DFT results

LDA run on Co at the (114)[1-10] Σ9 STGB of bcc W, on W sites, solute coverage 1.17 atoms/nm² (remark: the functionals differ on the solute's moment) finished: magnetic moment of the Co solute = 0.00 μB
PBEsol run on Co at the Σ7 (111) twist grain boundary in fcc Cu, substituting for Cu, 2.58 solute atoms per nm² (remark: the solute's site lies off the boundary plane; the solute changed the boundary's structure) finished: magnetic moment of the Co solute = 1.29 μB
PBEsol run on Co-substituted Σ5 (310)[001] STGB (Al site) of CsCl-type NiAl, solute coverage of 1.29 nm⁻² finished: magnetic moment of the Co solute = 1.13 μB
PBEsol run on Co substituting for Al at the (101)[010] symmetric tilt grain boundary in θ-CuAl2, solute coverage of 4.34 nm⁻² (remark: a lower structure of the clean boundary exists; the functionals differ on the solute's moment) finished: magnetic moment of the Co solute = 0.00 μB
LDA run on Co at the Σ11 (113)[1-10] STGB in fcc Rh, on Rh sites, solute coverage 2.78 atoms/nm² finished: magnetic moment of the Co solute = 1.51 μB
PBEsol run on Co on the Si site at the Σ11 (113)[1-10] symmetric tilt grain boundary of fluorite-structured CoSi2, solute coverage of 1.07 nm⁻² (remark: the functionals differ on the solute's moment) finished: magnetic moment of the Co solute = 0.00 μB